DFT results

We ran a mean-field microkinetic model on optB88-vdW//rev-vdW-DF2 (worse than guessing on published processes) on thermally driven atomic layer deposition of ruthenium on its own (0001) surface from consecutive Ru(cod)(CO)₃, NH₃ and H₂ doses (doses: 10 Pa for 2 s then 100 Pa for 10 s then 100 Pa for 10 s, with 5 s purges, cod: 1,5-cyclooctadiene) (remark: this model missed its lab check; the model has no sink for the precursor's carbon, so any that stays limits growth; no growth of Ru; that may be false, as this functional puts deposition too far uphill) and found that its net Ru GPC at 100 °C is 0.00 atoms/nm².
We ran a mean-field microkinetic model on rev-vdW-DF2 (worse than guessing on published processes) on thermal atomic layer deposition of RuSi from sequential pulses of RuCl₄ and then Si₂H₆ on the Ru/Si-terminated (110) surface of CsCl-type RuSi (doses: 10 Pa for 2 s then 100 Pa for 10 s, with 5 s purges) (remark: this model missed its lab check; growth from the precursor alone may be false; some by-products' volatility is assumed; whether it grows is reversed if a metal atom can join or leave the film with one halogen; unlimited, CVD-like growth from an endless supply of gas, off the film's composition; the amount may depend on the film's assumed reach; the outcome rests on a by-product's vapour pressure, which is very unsure) and found that its net Ru GPC at 400 °C is 44 atoms/nm² and its net Si GPC at 400 °C is 66 atoms/nm².